Computed values

* zinc blende CdTe in F-43m, cubic, In<sub>Cd</sub> center: DD-RSH-CAM shortest In–Te separation, defect charge +1 2.80 Å, off-center distance of the In dopant, charge state +1 0.00 Å